DFT results

Task: estimate the r²SCAN+rVV10 result for Ba2PtAgN in P4/mmm.
Answer: C11 97.0 GPa, C12 22.7 GPa, C13 38.1 GPa, C33 234 GPa, C44 21.8 GPa and C66 16.4 GPa

Q: What does r²SCAN give for BaLaCdTaO6 in Cm?
A: The CBM effective mass is 1.80 m_0.

Q: What does r²SCAN shifted to the HSE06 gap give for Fr2NbF6 in C2/m?
A: The long-wavelength refractive index is 1.57, the high-frequency dielectric constant is 2.46, the index of refraction at 589 nm is 1.59, the static electronic birefringence is 0.022, the Δn at 589 nm is 0.029 and the E_onset (direct absorption, α = 1/μm) is 2.37 eV.

Q: What does r²SCAN give for ScHf2Zr5 in I4/mmm?
A: The N(E_F) with SOC is 1.44 per eV per atom and the cohesive energy including spin-orbit coupling is 5.42 eV atom⁻¹.

Q: What does r²SCAN+rVV10 give for Mg2Al2Se4S in P-3m1?
A: The C11 is 105 GPa, the C12 is 36.9 GPa, the C13 is 14.5 GPa, the C33 is 54.8 GPa, the C44 is 13.1 GPa and the C14 is 2.4 GPa.

Task: estimate the r²SCAN result for Sc2CoAu in P4/mmm.
Answer: principal EFG component V_zz at the Sc site 0.23 ×10²¹ V/m², η of the EFG at Sc 0.00, modulus of the scandium nuclear quadrupole coupling e²Qq/h 1.23 MHz, highest nuclear quadrupole resonance frequency of scandium 0.264 MHz, principal EFG component V_zz at the Co site 1.44 ×10²¹ V/m² and η of the EFG at Co 0.00

Task: estimate the r²SCAN result for Na2CaLuF8 in I-4m2.
Answer: Ca 3d partial density of states at the Fermi level per eV per Ca atom 0.015, Lu 5d partial density of states at the Fermi level per eV per Lu atom 0.007, Lu 4f partial density of states at the Fermi level per eV per Lu atom 0.70 and F 2p partial density of states at the Fermi level per eV per F atom 0.72

Task: estimate the r²SCAN result for ScAu3Al7 in R-3c.
Answer: volume-normalised absorption cross-section of a small spherical particle in water over 400–700 nm 9.8 μm²/μm³ and volume-normalised absorption cross-section of a small spherical particle in water over 700–1350 nm 3.6 μm²/μm³

Task: estimate the r²SCAN+rVV10 result for C20H16Cl2O4 in P-1.
Answer: E_f -0.19 eV atom⁻¹

Q: What does r²SCAN give for CsNpF8 in P4/nmm?
A: The DOS effective mass m_d* of the conduction band is 44 m_0, the effective DOS N_c (T = 300 K) is 7.4e+21 cm^-3, the energy difference between the first and second conduction bands is 0.00 eV, the effective hole mass is 21 m_0, the m_h* (DOS) is 26 m_0 and the effective density of states at the valence band edge at 300 K is 3.3e+21 cm^-3.

Q: What does r²SCAN give for Ba2PtZn3 in Fmmm?
A: The C11 is 50.8 GPa, the C12 is 28.0 GPa, the C13 is 28.1 GPa, the C22 is 65.5 GPa, the C23 is 37.6 GPa and the C33 is 66.7 GPa.

Q: What does r²SCAN give for InCr4S8 in F-43m?
A: The total magnetic moment per atom is 0.85 μB per atom.

Q: What does r²SCAN give for HfTi2Zn9 in R-3m?
A: The mean Bader basin volume V_Bader of Hf is 17.0 Å^3, the mean Bader basin volume V_Bader of Ti is 12.7 Å^3 and the mean Bader basin volume V_Bader of Zn is 15.2 Å^3.

Q: What does r²SCAN give for CsPO2N2H4 in P43212?
A: The modulus of the nitrogen nuclear quadrupole coupling e²Qq/h is 3.70 MHz and the highest nuclear quadrupole resonance frequency of nitrogen is 2.89 MHz.

Task: estimate the r²SCAN result for La5Mg4Sn in P4/mmm.
Answer: total magnetic moment per atom 0.03 μB per atom

Q: What does r²SCAN give for Sc2NbPd9 in P4/mmm?
A: The interband imaginary permittivity ε″ at 0.5 eV is 8.5, the interband imaginary permittivity ε″ at 0.75 eV is 7.1, the interband imaginary permittivity ε″ at 1 eV is 14, the interband imaginary permittivity ε″ at 1.25 eV is 22, the interband imaginary permittivity ε″ at 1.5 eV is 38 and the interband imaginary permittivity ε″ at 2 eV is 34.

Q: What does r²SCAN give for NiPt5Cu6 in Immm?
A: The mean Bader basin volume V_Bader of Ni is 11.1 Å^3, the mean Bader basin volume V_Bader of Pt is 17.0 Å^3 and the mean Bader basin volume V_Bader of Cu is 10.3 Å^3.

Task: estimate the r²SCAN result for Y5Co2Te in I4/mcm.
Answer: N(E_F) with SOC 0.60 per eV per atom

Q: What does r²SCAN give for Ca3Mg2Au3 in P63/mcm?
A: The occupation n_5d per Au atom is 9.8 and the barycentre of the filled part of the Au 5d band referenced to the Fermi energy is -4.89 eV.

Q: What does r²SCAN shifted to the HSE06 gap give for barium titanium oxide in C2/m?
A: The refractive index along the b axis at 589 nm is 1.92, the refractive index at 589 nm at 39° to the c axis is 1.93 and the refractive index at 589 nm for light polarized at 15° to a is 2.04.
Experiment gives BaTiO3 (P4mm) a refractive index of 2.4 (single crystal, at 633 nm, in the basal plane).

Task: estimate the r²SCAN result for La3Sn7 in Cmmm.
Answer: density of electronic states at ε_F 0.45 per eV per atom

Q: What does r²SCAN give for 2-manganese tetraphosphide?
A: The bulk modulus B_0 is 145 GPa.

Q: What does r²SCAN+rVV10 give for Ca6Bi3As in P21/c?
A: The C46 is -2.8 GPa.

Task: estimate the r²SCAN+U shifted to the HSE06 gap result for Ni2VO3(PO4) in Cm.
Answer: long-wavelength refractive index 2.03, high-frequency dielectric constant 4.11, index of refraction at 589 nm 2.10, static electronic birefringence 0.101, Δn at 589 nm 0.117 and Abbe number V_d 19

Task: estimate the r²SCAN result for EuSbBS4 in Pnma.
Answer: occupation n_2p per B atom 2.3, occupation n_3p per S atom 4.5 and DOS-weighted average of E − E_VBM over occupied S 3p states -4.29 eV

Q: What does r²SCAN give for Sc5Rh2Pt in I4/mcm?
A: The real part of the dielectric function at 633 nm is -0.91 and the ε″(633 nm) is 19.

Task: estimate the r²SCAN+rVV10 result for KMnP2Se7 in P1.
Answer: Mn 3d partial density of states at the Fermi level per eV per Mn atom 0.24, P 3p partial density of states at the Fermi level per eV per P atom 0.009 and Se 4p partial density of states at the Fermi level per eV per Se atom 0.10

Q: What does HSE give for C28H24N6NiO4S4 in P-1?
A: The calculated smallest valence-to-conduction band separation at the same k-point is 1.81 eV and the calculated band gap with SOC is 1.74 eV.

Task: estimate the r²SCAN result for Li4BiCuO6 in C2.
Answer: modulus of the copper nuclear quadrupole coupling e²Qq/h 0.553 MHz and highest nuclear quadrupole resonance frequency of copper 0.277 MHz

Q: What does r²SCAN+rVV10 give for Sr5Sn2P6 in Pbam?
A: The d_NN(Sn–P) is 2.49 angstrom and the d_NN(Sr–P) is 3.03 angstrom.

Q: What does r²SCAN+U give for CrMoO3 in R-3?
A: The DOS effective mass m_d* of the conduction band is 6.2 m_0, the effective DOS N_c (T = 300 K) is 3.9e+20 cm^-3, the separation between the lowest conduction band and the next one of the same spin is 0.00 eV, the effective hole mass is 5.3 m_0, the m_h* (DOS) is 14 m_0 and the effective density of states at the valence band edge at 300 K is 1.3e+21 cm^-3.

Task: estimate the r²SCAN result for Na3DyY2S6 in C2/m.
Answer: DOS effective mass m_d* of the conduction band 1.4 m_0, effective DOS N_c (T = 300 K) 4.2e+19 cm^-3, energy difference between the first and second conduction bands 0.41 eV, effective hole mass 1.1 m_0, m_h* (DOS) 2.2 m_0 and effective density of states at the valence band edge at 300 K 8e+19 cm^-3